With DFT (r2SCAN), we obtain for hexagonal ZnTa4GeC2 in P-6m2, No. 187 a phonon-induced electrical resistivity parallel to the basal plane at 300 K of 61.81 μΩ cm, a c-axis electron-phonon resistivity at 300 K of 65.55 μΩ cm, an electron-phonon coupling constant λ of 0.554 and a 300 K electron mean free path of 4.293 nm.
Calculations on rhombohedral AlCsSbH in R3m, No. 160 with PET-MAD-S 1.6 (machine-learned potential) yield an elastic modulus C44 of 16.59 GPa, a Hill-averaged Poisson ratio of 0.232, a longitudinal wave velocity of the polycrystalline aggregate of 3.534 km s⁻¹, a transverse acoustic velocity v_T in polycrystalline form of 2.088 km s⁻¹ and a θ_D^el of 223.2 K.
Calculations on orthorhombic AlGaNP in Pmc2_1, No. 26 with hybrid DFT (HSE06) yield a theoretical direct gap E_g,dir of 1.202 eV.
With PET-OMAD-S (machine-learned potential), we obtain for tetragonal SnSi5 in I-4m2, No. 119 a lowest zone-center optical phonon frequency (negative if imaginary) of 75.57 cm-1.
With hybrid DFT (HSE06), we obtain for orthorhombic Zn4CdSe4Te in Imm2, No. 44 (at 0.5 gigapascals) a theoretical band gap of 1.59 eV.
Calculations on Nb2Ga in P-62m with r2SCAN-L yield a mean density of states in a window of roughly ±0.2 eV centred on E_F of 0.641 states/eV per atom.
Calculations on NiCu2 in I4/mmm (-2.4% uniaxial strain along [110], other dimensions held) with DFT (r2SCAN) yield a nearest-neighbor distance averaged over all atoms of 2.455 Å, a shortest Cu–X distance (X in the first shell) of 2.455 Å and a longest Cu bond length in the first coordination shell of 2.529 Å.
Calculations on Ga4C2SSe in I-4 with DFT (PBEsol) yield an elastic modulus C13 of 81.93 GPa, an elastic modulus C33 of 160.8 GPa, an elastic modulus C44 of 85.73 GPa, a Hill-averaged Poisson ratio of 0.256, a longitudinal wave velocity of the polycrystalline aggregate of 6.025 km s⁻¹ and a transverse acoustic velocity v_T in polycrystalline form of 3.451 km s⁻¹.
Calculations on hexagonal In3Ni2CuMg3 in P-62m, No. 189 with MACE-MPA-0 (machine-learned potential) yield an elastic modulus C44 of 32.62 GPa, a Hill-averaged Poisson ratio of 0.318, a longitudinal wave velocity of the polycrystalline aggregate of 4.091 km s⁻¹, a transverse acoustic velocity v_T in polycrystalline form of 2.113 km s⁻¹ and a θ_D^el of 270.5 K.
With DFT (r2SCAN), we obtain for triclinic Al2Be2Si2P5N in P1, No. 1 an average distance from P to its 4 nearest neighbors of 2.251 Å.
With Tersoff (force field), we obtain for GeSi3 in Pmmn (+3% biaxial strain in the (001) plane) a V/N of 21.3 Å³ per atom.
Calculations on monoclinic NiSrBa2O4 in C2/c, No. 15 with hybrid DFT (HSE06) yield an average distance from Ba to its 7 nearest neighbors of 2.775 Å and an average distance from Sr to its 7 nearest neighbors of 2.699 Å.